Computed values

Hf3Si2(110) (P4/mbm)/CaO(100) (Fm-3m) interface, lattice match 2 | r2SCAN+rVV10 | shortest nearest-neighbor distance across the interface: 1.84 Å | interface dipole barrier: 3.42 eV
AlF3(01-12) (R-3c)/SiO2(100) (I-42d) interface, lattice match 2 | r2SCAN+rVV10 | shortest nearest-neighbor distance across the interface: 1.66 Å
Zn(0001) (P63/mmc)/InF3(0001) (R-3c) interface | r2SCAN+rVV10 | shortest nearest-neighbor distance across the interface: 2.00 Å | interface dipole barrier: -1.44 eV
Ti3AlN(110) (Pm-3m)/BaSnF6(01-12) (R-3) interface | r2SCAN+rVV10 | shortest nearest-neighbor distance across the interface: 2.04 Å | interface dipole barrier: -0.514 eV
TaSi2(0001) (P6422)/AlN(11-20) (P63mc) interface, lattice match 2 | r2SCAN+rVV10 | shortest nearest-neighbor distance across the interface: 1.83 Å | interface dipole barrier: 0.625 eV
P-3m1 Ta2C(0001) on P63mc GaN(0001)A, fit 2 | r2SCAN+rVV10 | shortest nearest-neighbor distance across the interface: 2.07 Å | interface dipole barrier: -0.327 eV
TiW(100) (Fd-3m) [bcc (100)]/BAs(100) (F-43m) interface, lattice match 2 | r2SCAN+rVV10 | shortest nearest-neighbor distance across the interface: 2.24 Å
Pm-3m YB6(110) on Fm-3m NaCl(100) | r2SCAN+rVV10 | shortest nearest-neighbor distance across the interface: 2.73 Å | interface dipole barrier: 0.488 eV
PaIr3(100) (Pm-3m)/MgO(100) (Fm-3m) interface | r2SCAN+rVV10 | shortest nearest-neighbor distance across the interface: 2.23 Å | interface dipole barrier: 2.72 eV
Ag3Sn(100) (Pmmn)/V2O5(001) (P21/m) interface | r2SCAN+rVV10 | shortest nearest-neighbor distance across the interface: 2.14 Å | interface dipole barrier: -2.80 eV
P63/mmc Ti2InN(0001) on I-4 ZnGa2S4(100) | r2SCAN+rVV10 | shortest nearest-neighbor distance across the interface: 2.31 Å | interface dipole barrier: -1.33 eV
Ni3B(001) (Pnma)/C(111) (Fd-3m) interface, lattice match 3 | r2SCAN+rVV10 | shortest nearest-neighbor distance across the interface: 1.54 Å
Au(111) (Fm-3m)/Ge(111) (Fd-3m) interface, lattice match 3 | r2SCAN+rVV10 | shortest nearest-neighbor distance across the interface: 2.44 Å | interface dipole barrier: 0.198 eV
KMgF3(100) (Pm-3m)/Cu3TaSe4(100) (P-43m) interface | r2SCAN+rVV10 | shortest nearest-neighbor distance across the interface: 1.91 Å
FeAl3Si2(001) (Pbcn)/LaOBr(001) (P4/nmm) interface | r2SCAN+rVV10 | shortest nearest-neighbor distance across the interface: 3.01 Å | interface dipole barrier: 0.468 eV
Lu(0001) (P63/mmc)/AlN(0001)A (P63mc) interface | r2SCAN+rVV10 | shortest nearest-neighbor distance across the interface: 2.19 Å